{"formula": "Fe₂NaBr₈", "sg": "#2", "xc": "r2SCAN+U+rVV10", "electron effective mass at 12° from [011̄] [m_e]": 48}
{"formula": "Co₃Rb₆Cl₁₄", "sg": "#1", "xc": "r2SCAN+U+rVV10", "electron effective mass me* along the a direction [m_e]": 24}
{"formula": "CrNa₂RbF₈", "sg": "#2", "xc": "r2SCAN+U", "electron effective mass along a direction 6° from [100] [m_e]": 44}
{"formula": "NiLi₄SbO₆", "sg": "#5", "xc": "r2SCAN+U", "effective electron mass in the b direction [m_e]": 3.8, "electron mass 15° off the ab-plane normal [m_e]": 7.1, "electron effective mass along a direction 15° from [100] [m_e]": 37}